Computed values

When Sr2Zn3In6 (P-62m, hexagonal) is calculated with r²SCAN (remark: metallic, and in good metals electrons carry most of the heat), the K/G is 1.81, the vl is 3.62 km/s, the transverse sound velocity is 2.04 km/s, the Debye-averaged speed of sound is 2.27 km/s, the characteristic Debye temperature Θ is 231 K and the glass limit of κ_lat is 0.50 W/(m·K).

When NpCo2B6 (Immm, orthorhombic) is calculated with r²SCAN, the mean atomic volume is 8.8 Å3/atom.